Simulation summary

monoclinic HfO2 (P21/c), Re on Hf's site, net spin 0 μB at charge -3 and 1 μB at charge -4, in a metastable form at charge -3
functional: HISS
remark: one charge is never the lowest (negative U); a lower electronic state was found
total mass-weighted distortion ΔQ (-3/-4): 2.48 amu^½ Å
largest atom displacement on changing charge state, -3/-4: 0.16 Å